Calculations on gaseous SiHFI2⁺ (doublet, cation of: fluorodiiodosilane) with ωB97X-D3(BJ) yield a Hirshfeld charge on the Si atom of 0.46 e, a Hirshfeld charge on the H atom of 0.01 e, a Hirshfeld charge on the F atom of -0.14 e, a Hirshfeld charge on each I atom of 0.33 e, a Hirshfeld spin population on the Si atom of 0.01 and a Hirshfeld spin population on the H atom of 0.00. Calculations on an O atom (neighbours Zn at 1.94 Å (which has 4 O), Ga at 1.96 Å (5 O), Zn at 2.03 Å (6 O), Zn at 2.07 Å (5 O)) in amorphous multicomponent oxide with In, Ga and Zn cations in a mole ratio of 2:1:2 (defect-free, quenched sample 3, 1 eV broadening, energy scale calibrated to ZnO's measured peak) with LAK with a full core hole on r²SCAN geometries (remark: such values missed their lab check; a learned potential made the glass) yield an onset of the O K-edge absorption (where the cross-section reaches 0.25 Mb) of 532.45 eV, a centroid of the O K-edge absorption (over 528 to 548 eV) of 538.69 eV, a peak energy of the O K-edge absorption (1st of 2 peaks) of 534.7 eV and a peak energy of the O K-edge absorption (2nd of 2 peaks) of 539.8 eV. Calculations on the vacancy–vacancy complex (V<sub>Si</sub>–V<sub>Ge</sub>) in zinc blende SiGe (an ordered alloy, charge -1, spin 1/2, about C1 symmetry, nucleus: Ge with 3 Si at 2.41 to 2.49 Å, 3.61 Å from the atom with the most spin) with HSE06 hybrid DFT (remark: the ground state is unsure; sensitive to the k-mesh; rough, as it's sensitive to the k-mesh; the isotropic part lacks core polarization) yield a principal ⁷³Ge hyperfine value (smallest in size) of -117 MHz, a principal ⁷³Ge hyperfine value (middle in size) of -118 MHz and a principal ⁷³Ge hyperfine value (largest in size) of -137 MHz. With HSE06 hybrid DFT, we obtain for interstitial Zn in diamond-cubic Ge in Fd-3m (in its lowest form at each charge) a change in formation energy at a hydrostatic volume change of -1.5% (charge +1, Fermi level at the valence band top) of 121 meV, a change in formation energy at a hydrostatic volume change of +1.5% (charge +1, Fermi level at the valence band top) of -117 meV, a change in formation energy at -2% biaxial strain in the (001) plane (charge +1, Fermi level at the valence band top) of 298 meV, a change in formation energy at +2% biaxial strain in the (001) plane (charge +1, Fermi level at the valence band top) of -38 meV, a change in formation energy at -1% strain under uniaxial stress along [110] (charge +1, Fermi level at the valence band top) of 116 meV and a change in formation energy at +1% strain under uniaxial stress along [110] (charge +1, Fermi level at the valence band top) of -10 meV. Calculations on the gas-phase reaction SiH2(NHMe2) → SiH2 + HNMe2 with a collision-limit estimate on ωB97M(2)//PBE0-D3(BJ) (remark: not checked against measurements) yield a log10 of an upper bound on the high-pressure rate constant in s⁻¹ (200 °C) of 2.3, a log10 of an upper bound on the high-pressure rate constant in s⁻¹ (300 °C) of 5.0 and a log10 of an upper bound on the high-pressure rate constant in s⁻¹ (400 °C) of 6.9. With PBE0-D3(BJ)//ωB97X-D3(BJ), we obtain for the gas-phase dissociative electron attachment e⁻ + TiCp(OH) → Ti(OH)⁻ + Cp (remark: not checked against measurements) a thermochemical threshold energy at 0 K of 3.80 eV. Calculations on the gas-phase dissociative ionization e⁻ + As(NMe2)2 → As(NMe2)⁺ + NMe2 + 2 e⁻ with r²SCAN-D4//ωB97X-D3(BJ) (remark: not checked against measurements) yield a thermochemical threshold energy at 0 K of 9.03 eV. Calculations on a Ga atom (neighbours O at 1.82, 1.82, 1.83 and 1.95 Å; nearest metal In at 3.08 Å) in amorphous In-Ga oxide (In:Ga = 2:1) (defect-free, quenched sample 2) with r²SCAN ΔSCF (remark: not checked against measurements; a learned potential made the glass) yield a core-level Ga 2p binding-energy shift (relative to its element's mean in the defect-free film) of -0.03 eV.